Calculated properties

crystal, space group, case, theory, result, lab value
tetragonal VO2, No. 87, -, r²SCAN, calculated band gap E_g 0.23 eV, VO2 (P21/c): band gap = 0.6 eV
tetragonal CeBiHf6Si8O32 (110), No. 121, on: anion, r²SCAN, CH3 adsorption energy at an anion site -1.19 eV, -
HfRuIrIn, F-43m, -, PBEsol, formation enthalpy -0.58 eV per atom, -
monoclinic Hg3O(AsO4), No. 14, -, r²SCAN, shear modulus G 16 GPa; E-modulus 43 GPa, -
monoclinic GeSiB5 (10-1), No. 5, -, r²SCAN, surface energy σ 2.23 J/m^2, -
triclinic CaSi4O9, No. 2, -, r²SCAN, mass per unit volume 2.61 g/cm^3; formation energy with respect to competing phases 52 meV/atom; E_coh per atom 6.37 eV per atom, -
rhombohedral YScC, No. 146, -, r²SCAN, B_0 74 GPa, -
CaPt, P63/mmc, -, r²SCAN, mass per unit volume 8.11 g/cm^3; formation energy with respect to competing phases -8 meV/atom; E_coh per atom 4.85 eV per atom; total density of states (TDOS) at E_F 0.31 per eV per atom, -
tetragonal Ti5N4, No. 87, -, PBEsol, formation enthalpy -1.80 eV per atom, -
cupromolybdite (Cu3Mo2O9), -, (001)-oriented surface, r²SCAN, surface energy σ 0.38 J/m^2, -
orthorhombic Cs2SnWN4 (110), No. 44, -, r²SCAN+rVV10, ionisation energy 4.15 eV, -
tetragonal Be5Sb2Te4, No. 141, -, r²SCAN+rVV10, mass per unit volume 5.16 g/cm^3; formation energy with respect to competing phases 22 meV/atom; E_coh per atom 3.50 eV per atom, -